DFT results

formula; symmetry; case; method; result
FeB-type MnB; -; +2% (100) biaxial strain; PBEsol; "density of states within about 0.2 eV of the Fermi level 0.543 states/eV per atom; spin polarisation near the Fermi level 29.84 %; largest spin moment on one atom 1.812 μB; energy relative to the unstrained cell 10.83 meV/atom; mean in-plane stress, positive in tension 10.72 GPa"
Ta2W4Mo; R-3m; -; optPBE-vdW; density of states within about 0.2 eV of the Fermi level 0.409 states/eV per atom
Cr1 Se2; P-3m1, #164; -; rVV10; "density of states within about 0.2 eV of the Fermi level 0.606 states/eV per atom; mean Fermi velocity 3.654 10⁵ m/s; spin polarisation near the Fermi level 66.95 %; largest spin moment on one atom 2.515 μB"
Au2 La1 Si1 Zn1; I-4m2, #119; lattice fixed to that of LaAu2ZnAl; MS-B86bl; density of states within about 0.2 eV of the Fermi level 0.464 states/eV per atom
C1 Ge2 Si2; R3m, #160; -; LDA; density of states within about 0.2 eV of the Fermi level 0.126 states/eV per atom
Al3 As1 Ga1 N3; Pm, #6; uniaxial [100] strain of -0.8%; r²SCAN+D4; "density of states within about 0.2 eV of the Fermi level 0.041 states/eV per atom; energy relative to the unstrained cell 0.702 meV/atom; uniaxial stress, positive in tension -2.062 GPa"
Cu1 Sb2 Te2 Tl3; P-4m2, #115; -; WC; density of states within about 0.2 eV of the Fermi level 0.170 states/eV per atom
antifluorite Rh2As; -; -; PBEsol; "density of states within about 0.2 eV of the Fermi level 0.348 states/eV per atom; mean Fermi velocity 7.996 10⁵ m/s; Drude plasma energy (mean over directions) 6.254 eV; resistivity times mean free path, ρλ (mean over directions) 10.30 10⁻¹⁶ Ω m²"
Ag3 Mo1 Ru3 Ta1; P-6m2, #187; -; rev-vdW-DF2; density of states within about 0.2 eV of the Fermi level 0.838 states/eV per atom
Ag2 Au1 In1; P4/mmm, #123; -; HSE06; "density of states within about 0.2 eV of the Fermi level 0.224 states/eV per atom; mean Fermi velocity 14.26 10⁵ m/s"
ordered Mg0.5Zn1.5Pd; P6/mmm, #191; -; WC; density of states within about 0.2 eV of the Fermi level 0.322 states/eV per atom
MoNiAl2; Fm-3m; +2% biaxial strain in the (001) plane; r²SCAN; "density of states within about 0.2 eV of the Fermi level 0.824 states/eV per atom; mean Fermi velocity 3.881 10⁵ m/s; Drude plasma energy (mean over directions) 5.583 eV; Drude plasma energy (in the basal plane) 5.675 eV; Drude plasma energy (along c) 5.393 eV; resistivity times mean free path, ρλ (mean over directions) 7.148 10⁻¹⁶ Ω m²"
MoCo3; I4/mmm; on the lattice of MoPt3; PBEsol; "density of states within about 0.2 eV of the Fermi level 1.498 states/eV per atom; mean Fermi velocity 2.074 10⁵ m/s; spin polarisation near the Fermi level -40.70 %; largest spin moment on one atom 1.390 μB"
Ga5 Zn1 Zr2; Cmmm, #65; -; r²SCAN; "density of states within about 0.2 eV of the Fermi level 0.433 states/eV per atom; shear modulus (Hill average) 75.29 GPa; Young's modulus (Hill average) 183.1 GPa; Poisson's ratio (Hill average) 0.216; longitudinal speed of sound in a polycrystal 5.370 km/s; transverse speed of sound in a polycrystal 3.233 km/s"
Pt3 Ti5; P-4m2, #115; -; WC; density of states within about 0.2 eV of the Fermi level 0.800 states/eV per atom
Al1 Au2 Y1; Fm-3m, #225; lattice fixed to that of YAu2In; LDA; "density of states within about 0.2 eV of the Fermi level 0.431 states/eV per atom; mean Fermi velocity 7.892 10⁵ m/s"
Ag1 Au2 Zn1; P4/mmm, #123; -; r²SCAN+D3(BJ)-ATM; "density of states within about 0.2 eV of the Fermi level 0.251 states/eV per atom; mean Fermi velocity 12.10 10⁵ m/s"
Au1 Ni1 Y1 Zn1; R3m, #160; -; HISS; "density of states within about 0.2 eV of the Fermi level 0.438 states/eV per atom; mean Fermi velocity 6.933 10⁵ m/s; shear modulus (Hill average) 32.90 GPa; Young's modulus (Hill average) 88.27 GPa; elastic constant C11 154.4 GPa; elastic constant C12 84.83 GPa"
Ta3 V1; P4/mmm, #123; lattice fixed to that of VW3; WC; "density of states within about 0.2 eV of the Fermi level 1.374 states/eV per atom; mean Fermi velocity 4.846 10⁵ m/s"
MoPt2Cu; P4/mmm; -; MS-B86bl; "density of states within about 0.2 eV of the Fermi level 0.494 states/eV per atom; mean Fermi velocity 5.662 10⁵ m/s"
ordered Sn0.6Ge0.4; Imm2, #44; -; HSE06; density of states within about 0.2 eV of the Fermi level 0.033 states/eV per atom
Al2 Co3 Mg1; P4/mmm, #123; -; AM05; density of states within about 0.2 eV of the Fermi level 0.489 states/eV per atom
Cu3 Ge1 Sr2; R-3m, #166; -; HSE06; density of states within about 0.2 eV of the Fermi level 0.391 states/eV per atom
Ge1 Si1 Sn1; P-3m1, #164; ε_biax = +4.5% in the (0001) plane, all other strains zero; LDA; density of states within about 0.2 eV of the Fermi level 0.071 states/eV per atom